Simulation summary

[r2SCAN+rVV10] a free-standing (011) film of 8 cation layers cut from non-polar orthorhombic (Pbcn) Hf0.5Zr0.5O2, indexed on a 4.9 × 5.7 × 5.2 Å cell, Hf and Zr in alternate planes, with 2 H2O taken up on each face per 38 Å² cell (remark: not checked against measurements; it may have no barrier to the lower form; sensitive to the arrangement of H; only metastable): cation Bader charge averaged over cation layer 1 (layer 1 at the face with the higher vacuum level) = 2.66 e, cation Bader charge averaged over cation layer 2 (layer 1 at the face with the higher vacuum level) = 2.68 e, cation Bader charge averaged over cation layer 3 (layer 1 at the face with the higher vacuum level) = 2.68 e, cation Bader charge averaged over cation layer 4 (layer 1 at the face with the higher vacuum level) = 2.68 e, cation Bader charge averaged over cation layer 5 (layer 1 at the face with the higher vacuum level) = 2.68 e, cation Bader charge averaged over cation layer 6 (layer 1 at the face with the higher vacuum level) = 2.68 e
[r2SCAN+rVV10] a free-standing (001) film of 6 cation layers cut from tetragonal (P42/nmc) HfO2, indexed on a 3.6 × 3.6 × 5.2 Å cell, with 4 H2O taken up on each face per 25 Å² cell (remark: not checked against measurements; it may have no barrier to the lower form; only metastable): average net cation charge from Bader analysis in cation layer 1 from the surface, mean of both surfaces = 2.67 e, average net cation charge from Bader analysis in cation layer 2 from the surface, mean of both surfaces = 2.67 e, average net cation charge from Bader analysis in cation layer 3 from the surface, mean of both surfaces = 2.67 e